First-principles data

formula, space group, method, result
Ca2InPt2, "Immm, orthorhombic", r2SCAN, "ε″ (interband, 0.5 eV) 64; ε″ (interband, 0.75 eV) 25; ε″ (interband, 1 eV) 16; ε″ (interband, 1.25 eV) 10; ε″ (interband, 1.5 eV) 7.8; ε″ (interband, 2 eV) 12"
CoGeSn, "F-43m, cubic", r2SCAN, CIE 1976 lightness 80; color coordinate a* -10; CIELAB b* 14; C* (CIELAB color) 17